GaSi₄C₄N in C2 | r²SCAN | volume per atom: 10.5 Å³ per atom
BiAuBa in P6₃/mmc | r2SCAN+rVV10 | calculated band gap: 0.00 eV